{"formula": "Ir(111)-(2×2) with 0.25 ML of O in fcc sites", "case": "C atom (in C10H28N5Ta; bonded to 3 H and N; one of 9 alike) of reacted Ta(NMe2)5 (split into C10H28N5Ta (on Ir and O) and 2 × H (on Ir)), adsorbate coverage of 0.98 per nm²", "xc": "r²SCAN on r²SCAN+rVV10 geometries", "remark": "other products may be lower", "Bader effective charge of carbon in the ground state [e]": 0.28, "Bader charge of C with the core hole (hole charge included) [e]": -0.80, "core-hole-induced increase in the adsorbate's Bader electron count (overestimates CT)": 0.45, "highest minus lowest initial-state C 1s core-level shift (CLS) among like atoms [eV]": 0.55}
{"formula": "silanol-terminated SiO2 (α-cristobalite, (101) face) with 4.9 single ≡Si–OH sites per nm²", "case": "C atom (in C4H15HfN2O3Si; bonded to 3 H and N; C-N 1.45 Å) of the adsorbed product of the step Hf-O-H* + SiH(NMe2)3 → Hf-O-SiH(NMe2)2* + HNMe2 (earlier: HfCl4 binds at O-H and loses Cl as HCl, then H2O replaces the grafted group's Cl with OH, releasing HCl (three times)), adsorbate coverage of 0.61 per nm²", "xc": "r²SCAN on r²SCAN+rVV10 geometries", "remark": "the product may have lower forms", "Bader effective charge of carbon in the ground state [e]": 0.40, "Bader charge of C with the core hole (hole charge included) [e]": -0.76, "core-hole-induced increase in the adsorbate's Bader electron count (overestimates CT)": 0.05}
{"formula": "bare β-Si3N4(0001)", "case": "C atom (in C2H6N; bonded to 3 H and N; one of 2 alike) of the adsorbed product of the step SiMe3(NMe2) → SiMe3* + NMe2*, coverage 0.67 per nm²", "xc": "r²SCAN on r²SCAN+rVV10 geometries", "remark": "the surface is metastable, as it has a lower form; the product may have lower forms", "Bader effective charge of carbon in the ground state [e]": 0.37, "Bader charge of C with the core hole (hole charge included) [e]": -0.76, "core-hole-induced increase in the adsorbate's Bader electron count (overestimates CT)": 0.14, "highest minus lowest initial-state C 1s core-level shift (CLS) among like atoms [eV]": 0.22}
{"formula": "clean (-111)-oriented monoclinic HfO2 surface", "case": "C atom (bonded to 2 H, C and Al; C-C 1.54 Å, C-Al 2.00 Å) of intact adsorbed AlEt3, adsorbate coverage of 0.76 per nm²", "xc": "r²SCAN on r²SCAN+rVV10 geometries", "Bader effective charge of carbon in the ground state [e]": -0.49, "Bader charge of C with the core hole (hole charge included) [e]": -1.23, "core-hole-induced increase in the adsorbate's Bader electron count (overestimates CT)": 0.13}
{"formula": "pristine (0001) facet of α-phase Al2O3", "case": "C atom (bonded to H, 2 C and Pt; one of 3 alike) of intact adsorbed Pt(MeCp)Me3, adsorbate coverage of 0.73 per nm²", "xc": "r²SCAN on r²SCAN+rVV10 geometries", "Bader effective charge of carbon in the ground state [e]": -0.05, "Bader charge of C with the core hole (hole charge included) [e]": -1.21, "core-hole-induced increase in the adsorbate's Bader electron count (overestimates CT)": 0.08, "highest minus lowest initial-state C 1s core-level shift (CLS) among like atoms [eV]": 0.35}
{"formula": "hydroxylated wurtzite ZnO(0001) surface with 5.6 OH per nm² in bridge sites", "case": "C atom (in C6H18N3Zr; bonded to 3 H and N; one of 6 alike) of the adsorbed product of the step O-H* + Zr(NMe2)4 → O-Zr(NMe2)3* + HNMe2, adsorbate coverage of 0.92 per nm²", "xc": "r²SCAN on r²SCAN+rVV10 geometries", "remark": "the slab has an unscreened polarization field; the product may have lower forms", "Bader effective charge of carbon in the ground state [e]": 0.29, "Bader charge of C with the core hole (hole charge included) [e]": -0.79, "core-hole-induced increase in the adsorbate's Bader electron count (overestimates CT)": 0.15, "highest minus lowest initial-state C 1s core-level shift (CLS) among like atoms [eV]": 0.41}
{"formula": "hydrogen-passivated Si(100)-2×1 surface with a single H on every dimer atom", "case": "C atom (in C2H6Al; bonded to 3 H and Al; one of 2 alike) of the adsorbed product of the step Si-H* + AlMe3 → Si-AlMe2* + CH4, adsorbate coverage of 0.85 per nm²", "xc": "r²SCAN on r²SCAN+rVV10 geometries", "remark": "the product may have lower forms", "Bader effective charge of carbon in the ground state [e]": -0.68, "Bader charge of C with the core hole (hole charge included) [e]": -1.37, "core-hole-induced increase in the adsorbate's Bader electron count (overestimates CT)": 0.23}
{"formula": "clean (0001) surface of ruthenium", "case": "C atom (in CH3; bonded to 3 H, and to 3 Ru of the surface) of reacted AlMe2(OiPr) (split into C4H10AlO (on Ru) and CH3 (on Ru)), adsorbate coverage of 0.99 per nm²", "xc": "r²SCAN on r²SCAN+rVV10 geometries", "remark": "other products may be lower", "Bader effective charge of carbon in the ground state [e]": -0.38, "Bader charge of C with the core hole (hole charge included) [e]": -1.21, "core-hole-induced increase in the adsorbate's Bader electron count (overestimates CT)": 0.70}
{"formula": "clean surface of InGaZnO4 in the amorphous phase", "case": "C atom (bonded to O and Co, and to O of the surface) of intact adsorbed CoCp(CO)2, adsorbate coverage of 0.86 per nm²", "xc": "r²SCAN on r²SCAN+rVV10 geometries", "remark": "one small patch, and a learned potential made the glass; a bond of the surface opens", "Bader effective charge of carbon in the ground state [e]": 1.35}
{"formula": "clean (110) surface of molybdenum", "case": "C atom (bonded to 2 H and 2 C; C-C 1.52 Å) of intact adsorbed BuNH2, adsorbate coverage of 0.89 per nm²", "xc": "r²SCAN on r²SCAN+rVV10 geometries", "remark": "the hole is probably overscreened in this small cell", "Bader charge of C with the core hole (hole charge included) [e]": -1.07, "core-hole-induced increase in the adsorbate's Bader electron count (overestimates CT)": 0.35}
{"formula": "4H-SiC", "sg": "P63mc", "case": "Si on C's site next to a vacancy of C, 4H polytype, charge 0, on the C site with 4 Si at 1.89 Å and the C site with 4 Si at 1.88 to 1.90 Å", "xc": "DFT-r2SCAN", "remark": "leaves out electrons in basins with no nucleus", "C Bader charge (mean of 2 atoms, 3.3 Å from defect centre) [e]": -2.65, "atoms-in-molecules (AIM) charge of one silicon atom 3.5 Å from the defect's center [e]": 1.88, "atoms-in-molecules (AIM) charge of one carbon atom 4.0 Å from the defect's center [e]": -2.74, "atoms-in-molecules (AIM) charge of one carbon atom 4.4 Å from the defect's center [e]": -2.65}
{"formula": "gaseous bis(ethylcyclopentadienyl)magnesium (Mg(EtCp)2)", "case": "C atom (bonded to H, 2 C and Mg; C-C 1.42 Å, C-Mg 2.31 Å; one of 4 alike), isolated molecule", "xc": "r²SCAN on r²SCAN+rVV10 geometries", "Bader effective charge of carbon in the ground state [e]": -0.23, "Bader charge of C with the core hole (hole charge included) [e]": -1.29}
{"formula": "(111)-oriented bixbyite In2O3 with a bare surface", "case": "C atom (in C3H9Si; bonded to 3 H and Si; C-Si 1.86 Å; one of 2 alike) of the adsorbed product of the step SiMe3(NMe2) → SiMe3* + NMe2*, adsorbate coverage of 0.56 per nm²", "xc": "r²SCAN on r²SCAN+rVV10 geometries", "remark": "the product may have lower forms", "Bader effective charge of carbon in the ground state [e]": -0.78, "Bader charge of C with the core hole (hole charge included) [e]": -1.43, "core-hole-induced increase in the adsorbate's Bader electron count (overestimates CT)": 0.10}
{"formula": "clean Si-Co-Si trilayer-terminated CoSi2(111)", "case": "C atom (bonded to 2 H, O and C) of intact adsorbed EtOH, adsorbate coverage of 0.91 per nm²", "xc": "r²SCAN on r²SCAN+rVV10 geometries", "Bader effective charge of carbon in the ground state [e]": 0.41, "Bader charge of C with the core hole (hole charge included) [e]": -0.69, "core-hole-induced increase in the adsorbate's Bader electron count (overestimates CT)": 0.48}
{"formula": "clean (010) face of orthorhombic NiSi (Pnma, shortest axis b)", "case": "C atom (bonded to 3 H and Si; one of 3 alike) of intact adsorbed SiHMe3, adsorbate coverage of 0.89 per nm²", "xc": "r²SCAN on r²SCAN+rVV10 geometries", "remark": "the thin slab distorts; the surface is metastable, as it has a lower form", "Bader effective charge of carbon in the ground state [e]": -0.71, "highest minus lowest initial-state C 1s core-level shift (CLS) among like atoms [eV]": 0.07}
{"formula": "bare Cu(111)", "case": "C atom (in C6H16NSi; bonded to H, N and 2 C; one of 2 alike) of reacted SiH3(NiPr2) (split into C6H16NSi (on Cu) and H (on Cu)), coverage 1.14 per nm²", "xc": "r²SCAN on r²SCAN+rVV10 geometries", "remark": "other products may be lower", "Bader effective charge of carbon in the ground state [e]": 0.42}